* the reaction MoO2Cl* → MoOCl* + O* on Mo(321): rev-vdW-DF2 (remark: this method puts whole depositions too far uphill) reaction energy (each species adsorbed separately) -0.38 eV
* breakdown of HCOOH already adsorbed on iridium (111) into HCO* and OH*: RPBE//rev-vdW-DF2 (remark: not checked against measurements) reaction energy (each species adsorbed separately) 0.38 eV
* clean W(110), reaction Hf(OiPr)4 → Hf(OiPr)3* + OiPr* (Hf(OiPr)4 = tetraisopropoxohafnium) at a full inhibitor layer of aniline (bound by aniline → C6H6N* + ½ H2; 2.0 per nm²), less one molecule per cell,, 1.48 nm² cell: rev-vdW-DF2//r2SCAN+rVV10 (remark: not checked against measurements) reaction energy (from the separated reactants to the adsorbed products) -2.27 eV
* bare TiN(100) surface, reaction [C2H5O]* + Mo(PhEt)2 → [C2H5O]Mo(PhEt)* + PhEt (Mo(PhEt)2 = bis(ethylbenzene)molybdenum) at a full inhibitor layer of ethanol (bound by EtOH → C2H5O* + ½ H2; 6.7 per nm²), 1.78 nm² cell: rev-vdW-DF2//r2SCAN+rVV10 (remark: not checked against measurements; a spectator ligand has slipped on or left its metal; other bonds change too) reaction energy (from the separated reactants to the adsorbed products) 0.98 eV, reaction energy (from the separated reactants to the separated products) 1.43 eV
* *SiF2I2 → *SiFI2 + *F on NiSi2(111) (Si-terminated): rev-vdW-DF2 (remark: not checked against measurements) reaction energy (each species adsorbed separately) -0.88 eV
* clean Ru(0001), reaction Hf(NMe2)4 → C8H23HfN4* + H* (by C-H scission; Hf(NMe2)4 = tetrakis(dimethylamido)hafnium) at a full inhibitor layer of isopropanol (bound by iPrOH → C3H7O* + ½ H2; 3.8 per nm²), less one molecule per cell,, 1.57 nm² cell: optB88-vdW//r2SCAN+rVV10 (remark: not checked against measurements; no path to this product was searched; the inhibitors move aside, over an unknown barrier) reaction energy (from the separated reactants to the adsorbed products) -1.01 eV
* H-terminated Ge(100)-(2×1) (one H per dimer atom), etch step (*Ge)2(*GeH)GeH + H(g) → (*Ge)2GeH2 + *GeH• (H• breaking the Ge-Ge dimer bond), 1.28 nm² cell: RPBE//r2SCAN+rVV10 (remark: not checked against measurements) reaction energy (from the separated reactants to the product) -1.18 eV
* the reaction cyclo[C(CCO)CCHCHCH]* → cyclo[C(C)CCHCHCH]* + CO* on Rh(211): optB88-vdW//rev-vdW-DF2 (remark: not checked against measurements) reaction energy (each species adsorbed separately) -0.70 eV
* Si(111) covered by 1 ML H (one per top Si atom), etch step (*Si)SiCl3 → *SiCl + SiCl2(g) (SiCl2 leaving), 1.15 nm² cell: RPBE//r2SCAN+rVV10 (remark: not checked against measurements) reaction energy (to the adsorbed products, before desorption) 1.19 eV
* SiH$_{2}$Br$_{2}$* → SiHBr$_{2}$* + H* on the Si-terminated tetragonal WSi$_{2}$(112) surface: rev-vdW-DF2 (remark: not checked against measurements) reaction energy (each species adsorbed separately) -1.29 eV
* amorphous HfO2 with 6.7 OH per nm², reaction O-H* + BuCN → O-(BuCN·H)* (BuCN = pentanenitrile), 1.19 nm² cell: HSE06-D3(BJ)//r2SCAN+rVV10 (remark: not checked against measurements; one patch of a glass that a learned potential made) reaction energy (from the separated reactants to the adsorbed products) -1.34 eV
* SiCl$_{3}$CH$_{3}$* → CH$_{3}$* + SiCl$_{3}$* on the Si-terminated C49-TiSi$_{2}$(021) surface (a < c < b): optB88-vdW//rev-vdW-DF2 (remark: not checked against measurements) reaction energy (each species adsorbed separately) -0.63 eV
* Cl atom transfer from adsorbed AlClI to the Al-terminated Al$_{3}$Ti(110) surface, leaving AlI*: RPBE//rev-vdW-DF2 (remark: this method puts whole depositions too far uphill) reaction energy (each species adsorbed separately) 0.29 eV
* reaction Al(N(CH3)2)2(Cp)* → Al(N(CH3)2)(Cp)* + N(CH3)2* on Al-terminated RuAl(100): RPBE//rev-vdW-DF2 (remark: this method puts whole depositions too far uphill) reaction energy (each species adsorbed separately) 0.13 eV
* the reaction C2H4* → 2 CH2* on Al/Sc-terminated Al3Sc(111): optB88-vdW//rev-vdW-DF2 (remark: not checked against measurements) reaction energy (each species adsorbed separately) -0.63 eV
* methylated amorphous SiO$_{2}$ with 2.8 Si-CH$_{3}$/nm² and 1.4 OH/nm² (model of SiOCH), reaction O-[C4H12NSi]* + MoO2Cl2 → O-MoOCl2(O[C4H12NSi])* at a full inhibitor layer of bis(dimethylamino)dimethylsilane (bound by SiMe2(NMe2)2 + H* → SiC4H12N* + C2H7N; 0.7 per nm²), 1.45 nm² cell: optB88-vdW//r2SCAN+rVV10 (remark: not checked against measurements; one patch of a glass that a learned potential made; the slab may have a lower form) reaction energy (from the separated reactants to the adsorbed products) -0.36 eV